With r2SCAN ΔSCF on r2SCAN+rVV10 geometries, we obtain for a surface N atom (bonded to H and Si, and to Hf of the adsorbate; donating an H bond to N; level with the adsorbate-free surface's top heavy atom) beside the adsorbed product of the step N-Hf(C5H5)(NMe2)2* + NH3 → N-Hf(C5H5)(NH2)(NMe2)* + HNMe2 (earlier: HfCp(NMe2)3 binds at N-H and loses NMe2 as HNMe2) on β-Si$_3$N$_4$ (0001) with surface densities of 6.0 nm⁻² for NH$_2$ and 6.0 nm⁻² for NH (adsorption density 0.67 nm⁻²) (remark: its lab check passed, but had no case like this; the product may have lower forms) a N 1s core ionization energy (relative to the vacuum level of the surface with no adsorbate, calibrated using one experimental peak) of 400.35 eV, a ΔE$_B$(N 1s) relative to the substrate line of -0.07 eV, a N 1s CLS in the initial-state approximation, relative to the substrate peak of -0.06 eV and a final-state contribution to the N 1s core-level shift relative to the substrate peak of -0.01 eV.
Calculations on an N atom (bonded to 3 C, and to Si of the surface) of intact adsorbed NEt3 on SiO$_2$ (amorphous, dried, strained and exposed Si, free OH: 1.4/nm²) (adsorption density 0.69 nm⁻²) with r2SCAN ΔSCF on r2SCAN+rVV10 geometries (remark: its lab check passed, but had no case like this; one small patch, and a learned potential made the glass; the surface is metastable, as it has a lower form) yield a N 1s core ionization energy (relative to the vacuum level of the surface with no adsorbate, calibrated using one experimental peak) of 406.62 eV.